First-principles data

When the reaction O-ZnEt* + H2O → O-Zn(OH)* + C2H6 (co-reactant's ligand exchange; following O-H* + ZnEt2 → O-ZnEt* + C2H6; the grafted Zn is bonded to one O and one OH of the surface) on hydroxylated m-HfO2(-111), OH_t = 2.3 nm⁻² and OH_br = 2.3 nm⁻² (t = terminal, br = bridging) (1.31 nm² cell) is calculated with r2SCAN+rVV10, the Zn–O distance for the bond formed in the reaction, in the product is 1.91 Å.